Simulation summary

Calculations on InAu6Y (Pmm2, no. 25) with r2SCAN meta-GGA yield an intraband plasma frequency of 5.20 eV, a √⟨v_F²⟩ of 7.82 ×10⁵ m/s, a product of electrical resistivity ρ and carrier mean free path λ of 15.3 ×10⁻¹⁶ Ω m², a minimum plasma frequency of 4.98 eV, a maximum plasma frequency of 5.56 eV and a resistivity–mean free path product along the best axis of 13.9 ×10⁻¹⁶ Ω m².